Calculated properties

When Ge3Sb2Se2Te4 (Cm, no. 8) is calculated with rVV10 (remark: doubtful: it relaxed to a cell whose proportions differ from the given one's by over 8%), the density of electronic states g(E) within roughly 0.4 eV on either side of the Fermi level is 0.285 states/eV per atom.